First-principles data

Ti3C2Si in No. 194, Gd-for-Ti substitution (6-fold site), on 1 of 24 sublattice sites by PBEsol -> cell parameter a 3.069 Å, c-axis length 17.69 Å, average of the 6 shortest interatomic distances from the doping site 2.312 Å, volume change per atom 2.375 %
Bi4SeS2 in No. 12 by HSE06+D3(BJ) -> calculated electronic band gap 0.00 eV
SnSb2Te4 in No. 166, Y-for-Sb substitution, 12.5% Y-doped by HLE17 -> calculated largest eigenvalue gap in the neighborhood of the Fermi level 0.899 eV, calculated energy gap between occupied and unoccupied states 0.899 eV
CoPtNi3 (110) in No. 107, film 3.6 angstroms in thickness by r2SCAN (remark: doubtful: it includes the strain energy of another functional's geometry) -> surface formation energy 2.25 J/m2